Calculated properties

Q: What does DD-PBE0 on HSE06 geometries give for Sn$_\text{Ga}$-Ca$_\text{Ga}$ in gallium nitride (charge +1, spin 1/2, about C1 symmetry, nucleus: Ga with 4 N at 1.92 to 1.99 Å, 1.99 Å from the atom with the most spin)?
A: The nuclear quadrupole coupling constant (NQCC) of gallium-69 is 25.5 MHz and the spin-up minus spin-down electron count in the atom's Voronoi cell is -0.005 electrons.